| compound | system | theory | remark | result |
|---|---|---|---|---|
| a free-standing (101) film of 4 cation layers cut from polar orthorhombic (Pca21) Hf0.5Zr0.5O2 | polar axis c, Hf and Zr in alternate planes, with 3 H2O taken up on each face and 1 × (H⁺ taken off on the positive face and H⁺ added on the negative face) per 37 Å² cell | LDA on r²SCAN+rVV10 geometries | not checked against measurements | surface energy (mean of both faces, relative to the crystal and free H2O at 0 K) -0.45 J/m2; energy relative to the bulk monoclinic (P21/c) phase and free H2O at 0 K -214.0 meV per cation; energy of the crystal that it was cut from relative to the bulk monoclinic (P21/c) phase 43.3 meV per cation; energy change from the bare film (per cell, taking up H2O, negative if favorable) -10.863 eV |
| diamond(111) with one C–H bond at each surface C atom | band of the C-H stretch of CH bonded to three C (mixed with the motion of the slab's own bonds; 16 modes per cell), 0.9 nm² surface cell | r²SCAN+rVV10 | - | mean length of the stretching bonds 1.106 Å; Cartesian force constant between the bond's two atoms (along the bond) 26.4 eV/Å² |
| SiF$_{4}$ adsorbed at the bare (111) facet of Cu$_{2}$O | undissociated, 0.81 molecules/nm² | rev-vdW-DF2//r²SCAN+rVV10 | not checked against measurements; distant slab atoms move, so it may depend on the cell's size; the surface is metastable, as it has a lower form | adsorption energy (negative if bound) -0.61 eV |
| +2 charged peroxide defect (self-trapped holes) in melt-quenched amorphous InGaZnO$_{4}$ (270 K/ps) | on atoms within a few Å of an O site at the top of the valence band, originally bonded to Ga at 1.82 Å, Zn at 1.86 Å, In at 2.24 Å, Fermi level at the conduction band minimum, against the perfect film | HSE06 (relaxed in HSE06) | a learned potential made the glass; not checked against measurements, and a related check on crystals missed; one site in one model | formation energy (charge +2) 3.82 eV |
| gas-phase formation of Ti(SiH$_{3}$)Br$_{3}$ and SiH$_{3}$Br from TiBr$_{4}$ and Si$_{2}$H$_{6}$ by silylation | - | PBE0-D3(BJ)//ωB97X-D3(BJ) | not checked against measurements | activation enthalpy at 298 K (from separated reactants, singlet path) 145.0 kJ/mol |
| CH$_{3}$NCH$_{2}$* → CH$_{3}$NCH* + H* on the N-terminated ε-TaN(10$\bar{1}$1) surface | - | rev-vdW-DF2 | - | C-H distance in the transition state (breaking bond) 1.70 Å; magnitude of the transition state's imaginary frequency (rigid slab) 735 cm-1; net Bader charge on the adsorbate in the transition state -1.17 e; zero-point correction to the forward barrier -0.12 eV |
| Si0.5Ge0.5(100), with OH on each dimer's Si and H on its Ge, on alternate sides of the row | reaction aniline → NHPh* + H* (by N-H scission, opening one of the surface's Si-Ge bonds), surface cell area 1.22 nm² | rev-vdW-DF2//r²SCAN+rVV10 | not checked against measurements; one random arrangement of the alloy | reaction energy (from the separated reactants to the adsorbed products, with the surface annealed) -0.71 eV |
| Mo(110) (clean surface) | tricarbonyl(cycloheptatriene)molybdenum adsorbed on a full inhibitor layer of 3-hexyne (bound by hexyne → C6H9* + ½ H2; 3.3 per nm²), surface cell area 1.54 nm² | optB88-vdW//r²SCAN+rVV10 | not checked against measurements | molecular adsorption energy (negative if bound) -0.81 eV |
| gas-phase ion-pair formation e⁻ + ZnCl(dmae) → ZnCl⁻ + dmae⁺ (rearranged) + e⁻ | dmae: 2-dimethylaminoethoxo | PBE0-D3(BJ)//ωB97X-D3(BJ) | not checked against measurements | thermochemical threshold energy at 0 K 6.96 eV |
| interstitial H in a stack of monoclinic HfO2(010) between W(110) electrodes with 5.6 more O per nm² | 10.4 Å from the electrode's outer plane at interface 1, in the monoclinic HfO2, 9.4×10¹³ per cm² | DFT-HSE06 | one site in one model | charge state at the electrode's Fermi level 1 e; number of Bader electrons that the electrode gains from the defect 0.39; length of the H atom's shortest bond, to O 0.970 Å; Bader charge of the H atom 0.60 e |
| diffusion of the interstitial N along the Σ3 (111)[1-10] symmetric tilt grain boundary in CsCl-type RhAl | - | RPBE | not checked against measurements | segregation energy from the same defect in bulk RhAl (negative if bound) -1.07 eV |
| gas-phase reaction Y(iPr-amd)3 → Y(iPr-amd)2 + iPr-amd | iPr-amd: N,N'-diisopropylacetamidinato | ωB97M(2)//PBE0-D3(BJ) | not checked against measurements; the functionals disagree widely | bond dissociation enthalpy at 298 K 506.0 kJ/mol |